Calculated properties

r2SCAN, from the Fermi surface predicts that HfNiSb [Pnma] has a mean intraband plasma frequency of 2.99 eV.

r²SCAN predicts that PtAlO2 [R-3m] has a phonon-limited resistivity at room temperature along the most conductive direction (r2SCAN) of 3.18 μΩ·cm, a ratio of the largest to the smallest principal resistivity calculated with r2SCAN of 150.51, a ρph(77 K) from Ziman's formula with r2SCAN of 0.82 μΩ·cm, a r2SCAN phonon-limited TCR at room temperature of 0.363 % per K, a Drude relaxation time at room temperature of 43.8 fs and a plasma energy ħω_p (r2SCAN) of 4.85 eV.

r²SCAN gives lanthanum sulfide bromide [P2_1/c] a cell volume per atom of 30.1 Å^3/atom.

r²SCAN predicts that YbMgGa4 [P-6m2] has a magnetic moment of 0.00 Bohr magnetons per atom.

r²SCAN predicts that ScOI [Pmmn] has a separation ΔE between the top valence band and the next lower band at the hole band edge of 0.07 eV and a closest approach in energy of the top valence band to the next lower band around the VBM of 0.00 eV.

HSE gives ZnGeN2 [Pmc21] a theoretical E_gap of 2.73 eV. In experiments on ZnGeN2 (orthorhombic, Pna21), the band gap is 3.3 eV (direct).

r²SCAN gives YbPtZn [Pnma] an E_form of -0.98 eV/atom.

r2SCAN+rVV10 gives TaOCl3 [Immm] a magnetic moment of 0.00 Bohr magnetons per atom.

PBEsol, from the optical spectrum gives NaCaHg [Pnma] (wavelength: 350, thickness: 10) an ωp,intra of 3.97 eV.

GGA-PBE gives thallium antimony sulfide [R-3m] an E_form of -0.33 eV/atom.

r2SCAN+rVV10 predicts that NH3OF4 [P1] has an E_form of -1.29 eV/atom.

r2SCAN+rVV10 predicts that TlICl [P21/c] has a ρ_calc of 5.60 g/cm3 and an E_coh of 2.50 eV/atom.